Computed values

α-quartz SiO2, vanadium-for-Si substitution, charge 0, spin 1/2, about C2 symmetry, nucleus: Si with 4 O at 1.61 to 1.62 Å, 3.14 Å from the atom with the most spin, mean of 2 alike
functional: PBEsol on HSE06 geometries
atomic spin population (Voronoi partitioning): 0.004 electrons

4H-SiC (space group P63mc), interstitial B, 4H polytype, charge 0, spin 1/2, about Cs symmetry, nucleus: Si with 3 C at 1.86 to 1.87 Å and 1 B at 1.87 Å, 2.88 Å from the atom with the most spin
functional: DD-PBE0 on HSE06 geometries
remark: this charge is never the stable one
atomic spin population (Voronoi partitioning): 0.062 electrons

monoclinic HfO2 (space group P21/c), interstitial Fe, charge +3, spin 3/2, about Ci symmetry, nucleus: O with 3 Hf at 2.07 to 2.08 Å, 3.63 Å from the atom with the most spin, mean of 2 alike
functional: r²SCAN on HSE06 geometries
atomic spin population (Voronoi partitioning): 0.005 electrons

diamond cubic Si, Mo(Si), charge 0, spin 1, about Td symmetry, nucleus: Mo with 4 Si at 2.44 to 2.45 Å, part of the defect and with the most spin
functional: PBEsol on HSE06 geometries
atomic spin population (Voronoi partitioning): 1.538 electrons

β-Si3N4 (space group P6_3/m), (C(Si) + B(Si)) complex, charge +1, spin 1, about Cs symmetry, nucleus: Si with 4 N at 1.70 to 1.81 Å, 1.81 Å from the atom with the most spin
functional: DFT-HSE06
atomic spin population (Voronoi partitioning): 0.005 electrons
s contribution to the site's PAW-sphere spin magnetisation: -0.005 electrons
spin-up minus spin-down p occupation in the atom's PAW sphere: -0.012 electrons
d-orbital spin population in the atom's PAW sphere: 0.010 electrons

InGaZnO4 (space group P2/m), (Vac(Ga) + Hf(In)) complex, Ga and Zn ordered in rows, charge -1, spin 1/2, on the In site with 6 O at a mean 2.19 Å, about C1 symmetry, nucleus: Hf with 7 O at 1.97 to 2.41 Å, part of the defect, 4.5 Å from the atom with the most spin
functional: r²SCAN on HSE06 geometries
atomic spin population (Voronoi partitioning): 0.000 electrons

sinoite (Si2N2O), Zn(Si), charge 0, spin 1, about C1 symmetry, nucleus: Si with 1 O at 1.61 Å and 3 N at 1.71 to 1.74 Å, 1.74 Å from the atom with the most spin
functional: DD-PBE0 on HSE06 geometries
atomic spin population (Voronoi partitioning): 0.002 electrons